- trigonal SrAu₂AgZn₂(101̄0) [P3̄m1, No. 164], 7.7 Å thick layer: MS-B86bl electronic density of states near the Fermi level (within about 0.2 eV) 0.364 states/eV per atom
- orthorhombic NbCo(010) [Pnma, No. 62], 7.9 Å thick layer: r2SCAN+rVV10 electronic density of states near the Fermi level (within about 0.2 eV) 0.961 states/eV per atom
- orthorhombic Ir₃CoSi₂(110) [Pmc2₁, No. 26], 10.4 Å thick layer: HSEsol electronic density of states near the Fermi level (within about 0.2 eV) 0.299 states/eV per atom, maximum spin magnetic moment on a single atom 2.124 μB
- monoclinic Y₂Cr₂CSi₂(100) [C2/m, No. 12], 12.8 Å thick layer: DFT (PBEsol) electronic density of states near the Fermi level (within about 0.2 eV) 0.650 states/eV per atom, spin polarization P close to the Fermi level 4.44 %, maximum spin magnetic moment on a single atom 2.251 μB
- orthorhombic WPd₃ [Pmmn, No. 59]: DFT (r2SCAN) electronic density of states near the Fermi level (within about 0.2 eV) 0.602 states/eV per atom
- monoclinic TiSn₄Se₁₀ [C2/m, No. 12], atomically thin sheet, 2-layer slab: rVV10 electronic density of states near the Fermi level (within about 0.2 eV) 0.197 states/eV per atom
- monoclinic ordered GaAs₀.₅Sb₀.₅ [P2₁, No. 4]: DFT (r2SCAN) electronic density of states near the Fermi level (within about 0.2 eV) 0.362 states/eV per atom
- tetragonal Rh₂Pt(100) [I4/mmm, No. 139], 8.1 Å thick layer: WC electronic density of states near the Fermi level (within about 0.2 eV) 1.860 states/eV per atom